formula, space group, functional, remark, result
hexagonal Ta7Fe3B8, P6/mmm, r2SCAN meta-GGA, "metallic, and in good metals electrons carry most of the heat", ratio of bulk modulus to shear modulus 1.40; longitudinal acoustic velocity 6.52 km/s; transverse elastic wave velocity v_t 3.95 km/s; average sound velocity 4.36 km/s; θ_D 586 K; lower limit of lattice thermal conductivity 1.6 W/m-K
orthorhombic Mn2SnTe4, Pnma, r²SCAN+rVV10, -, saturation magnetization 0.00 T; DOS spin polarization at E_F -37 %